DFT results

crystal, symmetry, functional, remark, result
HfTi2Ni4As4, "Pm, no. 6", r2SCAN + SOC, "The undoped crystal's own electrons and holes change the coefficient by 10 μV/K or more up to 10²⁰ per cm³ at 300 K, up to 10²¹ at 600 K and up to 10²¹ at 900 K, and the second set's often at heavier doping and lower temperature too. Those values, of which some even have their sign reversed, hang on the overlap, and on giving electrons and holes the same relaxation time. r2SCAN can close a real gap. HSE06 gives these bands no gap", "undoped conductivity over relaxation time (best conducting, 300 K) 29 ×10¹⁸ per Ω m s; undoped conductivity over relaxation time (best conducting, 600 K) 37 ×10¹⁸ per Ω m s; undoped conductivity over relaxation time (best conducting, 900 K) 44 ×10¹⁸ per Ω m s; undoped conductivity over relaxation time (second, 300 K) 16 ×10¹⁸ per Ω m s; undoped conductivity over relaxation time (second, 600 K) 18 ×10¹⁸ per Ω m s; undoped conductivity over relaxation time (second, 900 K) 19 ×10¹⁸ per Ω m s"
RhSiTe, "P2_1/c, no. 14", r2SCAN + SOC, "The undoped crystal's own electrons and holes change the coefficient by 10 μV/K or more up to 10¹⁸ per cm³ at 600 K and up to 10¹⁹ at 900 K, and the second set's often at heavier doping and lower temperature too. Those values hang on the gap, and on giving electrons and holes the same relaxation time. r2SCAN usually makes a gap too narrow. HSE06 gives these bands a gap of 0.95 eV", undoped conductivity over relaxation time (300 K) 1.1e-05 ×10¹⁸ per Ω m s; undoped conductivity over relaxation time (600 K) 0.019 ×10¹⁸ per Ω m s; undoped conductivity over relaxation time (900 K) 0.32 ×10¹⁸ per Ω m s
CuGaTeSe, "Cc, no. 9", HSE06 + SOC, -, undoped conductivity over relaxation time (900 K) 0.0015 ×10¹⁸ per Ω m s
ordered Sr3Sb0.5P1.5, "P2_1/m, no. 11", r2SCAN + SOC, "The undoped crystal's own electrons and holes change the coefficient by 10 μV/K or more up to 10¹⁸ per cm³ at 900 K, and the second set's often at heavier doping and lower temperature too. Those values hang on the gap, and on giving electrons and holes the same relaxation time. r2SCAN usually makes a gap too narrow. HSE06 gives these bands a gap of 1.28 eV", undoped conductivity over relaxation time (600 K) 0.00016 ×10¹⁸ per Ω m s; undoped conductivity over relaxation time (900 K) 0.011 ×10¹⁸ per Ω m s
Ag2Ga2TeS3, C2, r2SCAN + SOC, -, undoped conductivity over relaxation time (900 K) 0.0026 ×10¹⁸ per Ω m s
CuScTiS4, Imma, r2SCAN + SOC, "The undoped crystal's own electrons and holes change the coefficient by 10 μV/K or more up to 10²⁰ per cm³ at 300 K, up to 10²⁰ at 600 K and up to 10²⁰ at 900 K, and the second set's often at heavier doping and lower temperature too. Those values hang on the overlap, and on giving electrons and holes the same relaxation time. r2SCAN can close a real gap. HSE06 gives these bands a gap of 0.34 eV", undoped conductivity over relaxation time (300 K) 3.3 ×10¹⁸ per Ω m s; undoped conductivity over relaxation time (600 K) 6.1 ×10¹⁸ per Ω m s; undoped conductivity over relaxation time (900 K) 11 ×10¹⁸ per Ω m s
Ag2GeTe3, "Cc, no. 9", HSE06 + SOC, -, undoped conductivity over relaxation time (300 K) 0.0034 ×10¹⁸ per Ω m s; undoped conductivity over relaxation time (600 K) 0.14 ×10¹⁸ per Ω m s; undoped conductivity over relaxation time (900 K) 0.59 ×10¹⁸ per Ω m s
ZrSe5, "Cmcm, no. 63", HSE06 + SOC, -, undoped conductivity over relaxation time (300 K) 0.18 ×10¹⁸ per Ω m s; undoped conductivity over relaxation time (600 K) 2.5 ×10¹⁸ per Ω m s; undoped conductivity over relaxation time (900 K) 6.9 ×10¹⁸ per Ω m s